DFT results

compound & symmetry & case & theory & result \\
\hline
Fe$_4$Ni$_2$PdPt & Cmmm & external pressure of 10 GPa & PET-OMat-S (machine-learned potential) & VRH shear modulus G 133.6 GPa; isotropic Young's modulus in the Voigt–Reuss–Hill (VRH) scheme 356.1 GPa; Voigt-Reuss-Hill Poisson ratio ν$_{VRH}$ 0.333; longitudinal acoustic velocity (polycrystalline average) 6.725 km/s; polycrystalline shear wave velocity 3.365 km/s; θ$_D$ from elastic constants 500.8 K \\
Ag$_2$CdSSiTe$_3$ & P1 & P1 configuration, 50% heteroatomic pairs & PET-MAD-S 1.6 (machine-learned potential) & VRH shear modulus G 13.54 GPa; isotropic Young's modulus in the Voigt–Reuss–Hill (VRH) scheme 36.80 GPa; highest phonon frequency at q = 0 for the cell used in the calculation 488.2 cm⁻¹; energy measured from that of the Cm ordering with an unlike-pair fraction of 67% 5.513 meV per atom; Voigt-Reuss-Hill Poisson ratio ν$_{VRH}$ 0.358; longitudinal acoustic velocity (polycrystalline average) 3.334 km/s \\